## NiPd3Co4 in C222
DFT-LDA results
near-Fermi-level density of states (DOS, window half-width ≈ 0.2 eV): 1.249 states/eV per atom
spin polarization near E_F: -73.39 %
largest atomic spin magnetic moment: 1.812 μ_B

## Pt8W in I4/mmm, #139
BEEF-vdW results
frequency of the lowest Γ-point optical mode (negative values denote imaginary frequencies): 78.96 1/cm